Simulation summary

## SnSiTe₃ (P3̄1m, no. 162)
r2SCAN results
shear modulus G: 9 GPa
elastic modulus: 24 GPa

## GdGaO3 (Pnma)
r2SCAN results
shear modulus G: 91 GPa
elastic modulus: 235 GPa

## Ca₂LaCu₆ (Imma, no. 74)
r2SCAN results
shear modulus G: 23 GPa
elastic modulus: 62 GPa

## Lu2WO6 (P212121)
r2SCAN results
shear modulus G: 72 GPa
elastic modulus: 188 GPa

## TbFe₂Al₁₀ (Cmcm, no. 63)
r2SCAN results
shear modulus G: 76 GPa
elastic modulus: 184 GPa

## Ta₂WRe (Fm3̄m, no. 225)
r2SCAN results
shear modulus G: 126 GPa
elastic modulus: 328 GPa

## ScIrO₄ (P2₁/c, no. 14)
r2SCAN results
shear modulus G: 74 GPa
elastic modulus: 196 GPa

## ScMg₂Ni (Cmcm, no. 63)
r2SCAN results
shear modulus G: 24 GPa
elastic modulus: 63 GPa

## pyrite-type CdSe₂
r2SCAN+rVV10 results
shear modulus G: 23 GPa
elastic modulus: 60 GPa

## Sr₃Nb₄O₁₂ (Im3̄, no. 204)
r2SCAN results
shear modulus G: 106 GPa
elastic modulus: 266 GPa

## TaNb₂B₄ (Immm, no. 71)
r2SCAN results
shear modulus G: 217 GPa
elastic modulus: 522 GPa

## Mn₂₄Al₅ (I4̄3m, no. 217)
r2SCAN results
shear modulus G: 61 GPa
elastic modulus: 144 GPa